First-principles data

compound  symmetry  system  method  remark  formation energy from the elements [eV/atom]  measured
CaFe2PAs  I4mm, No. 107  -  DFT (r2SCAN)  doubtful: it includes the strain energy of another functional's geometry  -0.5  -
FeB-type HfSi  Pnma  -  DFT-PBEsol  -  -0.9  formation enthalpy -142 kJ/mol (298 K)
Bi4Sb4SeS3Te8  -  two-dimensional crystal  DFT-PBEsol  -  -0.2  -
BiSb3Se2Te4  Cm, No. 8  -  PBE+D3(BJ)  -  -0.2  -
intermetallic HgAg3  Pm-3m, No. 221  -  DFT-PBE  doubtful: it includes the strain energy of another functional's geometry  0.1  -
Ba2Sr3Ta2Nb2O15  P3m1, No. 156  -  DFT-PBEsol  -  -3.1  -
In5P4As  Imm2, No. 44  -  PBE+D3(BJ)  doubtful: it includes the strain energy of another functional's geometry  -0.2  -
Si5Ge2Sn3  Cm, No. 8  -  DFT-PBE  doubtful: it includes the strain energy of another functional's geometry  0.1  -
TlAlPAs  P3m1, No. 156  -  optB86b-vdW  doubtful: it includes the strain energy of another functional's geometry  -0.1  -
half-Heusler TaFeSb  F-43m  -  DFT (r2SCAN)  -  -0.2  -
intermetallic Fe4Pt4Ni3Pd  P1, No. 1  -  DFT (r2SCAN)  doubtful: it includes the strain energy of another functional's geometry  -0.2  -
SnGeSi  P3m1, No. 156  -  DFT-PBE  doubtful: it includes the strain energy of another functional's geometry  0.1  -
intermetallic Mg4AgAu3  Im-3m, No. 229  -  DFT (LDA)  -  -0.5  -
hafnium selenide (HfSe)  P-6m2, No. 187  -  SevenNet-l3i5 (machine-learned potential)  -  -1.2  -
Fe4SeTe3  Amm2, No. 38  two-dimensional crystal, 1L  MACE-MPA-0 (machine-learned potential)  doubtful: it includes the strain energy of another functional's geometry  -0.1  -
Zr2HfTiGe4Si4  C2, No. 5  -  DFT (LDA)  doubtful: it includes the strain energy of another functional's geometry  -0.6  -